DFT results

Calculations on Cd at the (11-21)[1-100] symmetric tilt grain boundary in hcp Ti (one solute atom per 0.74 nm²) with PBEsol (remark: the same calculation in r2SCAN missed its lab check) yield a ΔE_seg for the most stable segregation site, bulk Ti substitutional reference (negative = attractive) of -0.15 eV.